DFT results

- V2Se [P4/nmm]: r²SCAN+D3(BJ) density ρ 6.472 g/cc, mean nearest-neighbor separation 2.533 Å, a-axis length 3.128 Å, cell parameter along the c axis 9.485 Å, V-site bond distance averaged over the first neighbor shell 2.771 Å